Simulation summary

According to rev-vdW-DF2, the band of the twist of CH2 bonded to two C (the higher in wavenumber of 2 such; one mode per cell) at the reacting site after the step O-H* + Ir(MeCp)(chd) → O-Ir(chd)* + MeCpH (chd = 1,3-cyclohexadiene) on α-cristobalite SiO2(101) with 4.9 single silanols per nm² (1.6 nm² cell) (remark: not checked against measurements; the product may have lower forms) has an infrared intensity (per cell, field normal to the surface) of 0.2 km/mol.